Simulation summary

crystal & symmetry & case & experiment & method & remark & result \\
\hline
AlAgCo$_2$ & P-6m2 & Mg substitutional on Ag ($\mathrm{Mg_{Ag}}$), 1 in 9 & - & DFT-r2SCAN & - & density of states within about 0.4 eV of the Fermi level 0.558 states/eV per atom \\
Cu$_4$MgCa$_2$(101) surface & I4/mcm & 6.0 Å film & - & DFT-PBEsol & doubtful & density of states within about 0.2 eV of the Fermi level 0.405 states/eV per atom \\
Ga$_4$Ir$_5$Nb(110) surface & P4/mmm & 8.3 Å film & - & DFT-r2SCAN & doubtful & density of states within about 0.2 eV of the Fermi level 0.565 states/eV per atom \\
4Hc-TaSe$_2$ & - & I substitutional on Se ($\mathrm{I_{Se}}$) (site 2 of 4), 1 in 24 & - & HISS & - & density of states within about 0.4 eV of the Fermi level 0.522 states/eV per atom \\
Ni$_8$SiGe$_7$ & R3 & - & - & PET-OMat-S (machine-learned potential) & - & transverse speed of sound in a polycrystal 1.765 km/s; elastic Debye temperature 253.6 K \\
HfSe$_3$ & P2$_1$/m & - & - & HSE06+D3 & - & volume 23.7 Å³ per atom \\
HfZrO & P3m1 & neutral Zr-on-Hf antisite, 27-atom cell, from the pure elements & - & DFT-PBEsol & - & formation energy -0.01 eV \\
wurtzite GaN & P6$_3$mc & Sb substitutional on Ga ($\mathrm{Sb_{Ga}}$), 1 in 18 & - & PET-OMat-S (machine-learned potential) & - & substitution energy 4.19 eV \\
BaPb3Ca4Te8 & I4/mmm & - & - & WC & - & mean electron effective mass 0.14 electron masses \\
Zn$_2$ZrMg & - & (110)-cut slab, about 9 Å thick, with Li for the outermost Mg & - & DFT-r2SCAN & - & density of states within about 0.2 eV of the Fermi level 0.617 states/eV per atom \\
Pd2Ge & P31m & As substituting for Ge (site 2 of 2), 1 in 9 & - & PET-MAD-S 1.6 (machine-learned potential) & - & substitution energy 0.27 eV \\
ZnHgS$_2$ & P-4m2 & Cl substitutional on S ($\mathrm{Cl_{S}}$), 1 in 16 & - & r2SCAN+rVV10 & - & computed widest gap near the Fermi level 0.875 eV; computed gap between filled and empty levels 0.000 eV \\
ZrTe & P-6m2 & Mn substituting for Zr, 1 in 18 & - & rMS-RPBEl & doubtful: it includes the strain energy of another functional's geometry & substitution energy 2.17 eV \\
cubic Laves phase Ir$_2$Np & - & - & ordered moment 0.6 μB (cubic Laves phase (MgCu2 type), for Np, neutron diffraction or Mössbauer) & DFT-HSE06 & - & density of states within about 0.4 eV of the Fermi level 0.663 states/eV per atom; spin polarisation near the Fermi level 39.59 %; largest spin moment on one atom 3.693 μB \\
alpha-V$_2$Cu$_3$O$_8$ & P-1 & Ta substitutional on vanadium ($\mathrm{Ta_{V}}$), 1 in 4 & - & r2SCAN+rVV10 & - & net spin moment of the cell 6 μB; largest spin moment on one atom 0.700 μB \\
PtLa$_2$Se & R-3m & S substitutional on Se ($\mathrm{S_{Se}}$), 1 in 7 & - & OFR2 & - & density of states within about 0.4 eV of the Fermi level 0.749 states/eV per atom \\
Mo$_4$Ta$_5$(100) surface & I4/mmm & 9.6 Å film & - & DFT-PBEsol & - & work function 4.14 eV \\
TiO & P-62m & Gd substituting for Ti (6-fold site), 1 in 18 & - & DFT-PBEsol & - & substitution energy 0.71 eV \\
Ta$_2$MgSe$_2$S$_2$ & Pnnm & - & - & DFT-PBEsol & - & volume 18.9 Å³ per atom \\
ScLiK$_2$Cl$_6$ & I4/m & Tl substitutional on K ($\mathrm{Tl_{K}}$), 1 in 10 & - & DFT-HSE06 & - & substitution energy 2.05 eV \\
YBaF$_5$ & C2/c & Se substitutional on F ($\mathrm{Se_{F}}$) (2-fold site), 1 in 20 & - & DFT-r2SCAN & - & computed widest gap near the Fermi level 4.281 eV; computed gap between filled and empty levels 1.018 eV \\
ZnCdMgS$_3$ & Cm & neutral S vacancy ($\mathrm{V_{S}}$) (next to 2 Cd, 1 Mg and 1 Zn), 36-atom cell & - & DFT-HSE06 & - & computed widest gap near the Fermi level 2.838 eV; computed gap between filled and empty levels 2.838 eV \\
In$_3$Al$_2$GaP$_3$Sb$_3$ & Pmm2 & - & - & DFT-r2SCAN & - & density 4.729 g/cm³; mean distance to the nearest neighbour 2.525 Å; lattice constant a 4.228 Å; lattice constant b 12.85 Å; lattice constant c 5.987 Å; mean distance from Al to its 4 nearest neighbours 2.496 Å \\
MgHgS2 & - & (010) film, about 9 Å thick (on the ordered crystal's own axes), with Zn for the outermost Hg & - & DFT-HSE06 & - & computed band gap 2.91 eV \\